First-principles data

In3PS3 [Cm, no. 8]; r2SCAN+rVV10; net magnetic moment μ 0.00 μB/atom
Mo2TaC2 [R-3m, no. 166]; DFT-r2SCAN; atomic volume 11.9 Å³/atom